## trigonal GeSi2 [No. 156], Si_{Ge} (q = 0) defect (site 2 of 4), 36-atom supercell, Si-rich conditions
SCAN results
remark: doubtful: it includes the strain energy of another functional's geometry
defect formation energy: 0.0 eV

## cubic trigermanium tetranitride (Ge3N4) [No. 220]
DFT (PBEsol) results
a-axis length: 6.837 Å

## trigonal TaNbSi2C4 [No. 156]
r2SCAN meta-GGA results
electronic DOS in a window of about ±0.4 eV centered on the Fermi energy: 0.349 states/eV per atom

## rorisite (CaFCl) [P4/nmm], Rb substituting for Ca, 1 in 8
DFT (PBEsol) results
computed largest gap near EF: 5.803 eV
computed energy gap between occupied and unoccupied states: 0.000 eV

## Mo2WS3Te3, free-standing 2D crystal
DFT (PBE) results
average distance from each atom to its closest neighbor: 2.527 Å
geometric thickness (center to center of the outermost atoms): 3.380 Å
a-axis length: 5.833 Å
average nearest-neighbor distance around Mo (CN = 6): 2.582 Å
average nearest-neighbor distance around W (CN = 6): 2.580 Å

## trigonal ZrSeTe [No. 156], free-standing 2D crystal, 1L nanosheet
rev-vdW-DF2 results
workfunction: 5.1 eV

## trigonal Zn2NCl [No. 156]
PBE+D3(BJ) results
a-axis length: 3.439 Å
length of lattice vector c: 6.445 Å
theoretical density: 4.533 g/cm³
average distance from each atom to its closest neighbor: 2.051 Å
average spacing between neighboring layers: 6.445 Å

## tetragonal HfZrSi2O8 [No. 119], Hf_{Si} (q = 0) defect (site 1 of 2), supercell of 36 atoms
DFT (PBE) results
average nearest-neighbor outward relaxation at the defect site: 0.234 Å
max. displacement of host atoms: 0.255 Å

## rhombohedral B5P3As2 [No. 160], Li_{i} (q = 0) defect, 40-atom host supercell, chemical potentials taken from the elemental phases
rev-vdW-DF2 results
defect formation energy: 1.8 eV

## RbAlHf2S6 [P4/mmm]
SevenNet-l3i5+D3(BJ) (machine-learned potential) results
elastic stiffness coefficient c44: 17.61 GPa
maximum phonon frequency at Γ (simulation cell): 429.3 cm⁻¹
VRH Poisson's ratio: 0.296
longitudinal acoustic velocity (polycrystalline average): 4.998 km/s
S-wave velocity of the polycrystalline material: 2.688 km/s
Debye temperature (elastic): 306.1 K

## triclinic Re3S4Cl [No. 2], free-standing 2D crystal, 2-layer
PBE+D3(BJ) results
CBM depth below vacuum: 5.3 eV

## monoclinic Mg2CdHg3Te6 [No. 5]
r2SCAN meta-GGA results
average nearest-neighbor distance around Hg (CN = 4): 2.848 Å
average nearest-neighbor distance around Cd (CN = 4): 2.840 Å

## monoclinic sodium phosphate dibasic (Na2HPO4) [No. 4]
optB88-vdW results
computed largest gap near EF: 5.075 eV
computed energy gap between occupied and unoccupied states: 5.075 eV

## orthorhombic Ba2PtH6 (110) [No. 64], 8.2 Å thick film
AM05 results
ionization potential: 3.5 eV

## MgZn7O8 [Pm], neutral O vacancy (site 4 of 8), 32-atom cell, from the pure elements
r2SCAN meta-GGA results
defect formation energy: 4.2 eV

## Ga8Se7S [Cm], sheet, 2 layers
PBE+D3(BJ) results
remark: doubtful
energy of cleavage: 0.3 J m-2